Simulation summary

Crystal & Space group & Theory & Result \\
\hline
Mg$_{2}$NiIr & Fm-3m & r2SCAN & DOS near E$_{F}$ (about ±0.2 eV) 0.390 states/eV per atom; mean carrier speed at the Fermi energy 6.780 10⁵ m/s; G$_{Hill}$ 63.64 GPa; Hill Young's modulus E$_{H}$ 164.0 GPa; elastic stiffness constant C$_{11}$ 175.8 GPa; elastic stiffness constant C$_{12}$ 105.8 GPa \\
MnPtAg & I4mm & LDA & DOS near E$_{F}$ (about ±0.2 eV) 0.631 states/eV per atom; mean carrier speed at the Fermi energy 3.759 10⁵ m/s; spin polarization near E$_{F}$ 8.40 %; largest single-site spin moment (m$_{max}$) 3.425 μB \\